{"compound": "CsMg(BF₄)₃", "space_group": "R-3, #148", "system": "(01-12) face", "method": "DFT-r2SCAN", "surface formation energy [J/m²]": 0.2}
{"compound": "TlGaSe₂ (thallium gallium selenide)", "space_group": "I4/mcm, #140", "method": "r²SCAN+rVV10", "calculated direct gap Eg^dir [eV]": 0.74}